Simulation summary

compound	symmetry	theory	electron effective mass [m0]
Cs₅SeCl₃	#189	PBE+D3(BJ)	0.52